First-principles data

Compound, Symmetry, Case, expt., Functional, Remark, Result
hexagonal hafnium mononitride, P6₃/mmc, "(10-10) facet, 10.8 Å thick film", HfN (Fm-3m): work function = 3.7 eV, vdW-DF-cx, -, work function 3.23 eV
monoclinic Hf₄ZrC₂N₃, C2/m, "(100) facet, 4.7 Å thick film", -, r2SCAN, -, mean distance to the nearest neighbour 2.064 Å; distance between the film's outermost nuclei 3.350 Å; shortest distance between two atoms 2.001 Å
monoclinic Zn₃Mo₂O₉, P2₁/m, "hafnium-on-molybdenum substitution (site 2 of 2), site fraction 1/4", -, r²SCAN+rVV10, doubtful: it includes the strain energy of another functional's geometry, substitution energy 1.19 eV
monoclinic AlAsSe₃, C2/m, "tellurium-on-selenium substitution (next to 2 Al and 1 As), site fraction 1/18", -, r²SCAN+D3(BJ), doubtful, lattice constant a 17.11 Å